Computed values

## Hg$_{3}$GeO$_{4}$ [P1, triclinic], (1$\bar{1}$0) surface
r2SCAN meta-GGA results
surface energy per unit area: 0.3 J/m^2

## yttrium palladium aluminum silicide (Y$_{3}$PdAl$_{3}$Si$_{2}$) [P$\bar{6}$2m, hexagonal], (11$\bar{2}$0) surface
r2SCAN meta-GGA results
surface energy per unit area: 1.3 J/m^2

## BaMg5Au2 [Immm], (100) surface
r2SCAN meta-GGA results
surface energy per unit area: 0.8 J/m^2

## SnCdCu$_{2}$Te$_{3}$S [Cm, monoclinic], (100) surface
r2SCAN+rVV10 results
remark: may be polar
surface energy per unit area: 0.5 J/m^2

## sulvanite-type VCu$_{3}$Se$_{4}$, (111) surface
r2SCAN+rVV10 results
remark: may be polar
surface energy per unit area: 0.8 J/m^2

## Cs$_{2}$TeS$_{2}$ [Cmc2$_{1}$, orthorhombic], (100) surface
r2SCAN+rVV10 results
surface energy per unit area: 0.3 J/m^2

## NaCl-type YTe, (100) surface
r2SCAN meta-GGA results
surface energy per unit area: 0.3 J/m^2

## SrAg2SnSe4 [I222], (010) surface
r2SCAN+rVV10 results
surface energy per unit area: 0.3 J/m^2